Au₅AgSb [P4/mmm] ((100) in-plane biaxial strain of -4.5%) was studied in rSCAN, where its density of states within about 0.2 eV of the Fermi level equals 0.344 states/eV per atom. Within BEEF-vdW, Sc₄IrNi₂Zn [R3̄m] (uniaxial strain ∥ [11̄00]: -1.5%) is found to have a density of states within about 0.2 eV of the Fermi level of 0.644 states/eV per atom.